Computed values

Crystal & Case & Functional & C-H distance (breaking bond) [Å] & C-H Mayer bond order (breaking bond) & N-H distance (forming bond) [Å] & N-H Mayer bond order (forming bond) \\
\hline
transition state of the gas-phase abstraction Sc(N(CH3)2)3 + NH2 → Sc(CH3NCH2)(N(CH3)2)2 + NH3 & doublet path & ωB97X-D3(BJ) & 1.31 & 0.62 & 1.48 & 0.29 \\